Ca3Ni4B4N3 in I4/mmm by r2SCAN, for the best-conducting or the mean polarisation (remark: above a zero of ε1 at 1.12 eV that is too damped to count) -> energy of the lowest plasmon for the best-conducting or the mean polarisation 13.26 eV
PbIn2O5 in Cmcm by r²SCAN -> formation energy -1.47 eV per atom
Ag3In2 in P-3m1, (10-11) surface by r²SCAN -> surface energy 0.76 J/m²
Pr4GaSe3 in Pm-3m by r²SCAN (remark: 4f levels left out) -> calculated band gap 0.00 eV